Calculated properties

1. monazite-type BiPO4, missing O atom, atomic position 4e: 0.41, 0.2, 0.12: HSE06 (remark: further charges may be stable) transition level (0/+2) above Ev 3.32 eV, transition level (0/+2) below Ec 2.01 eV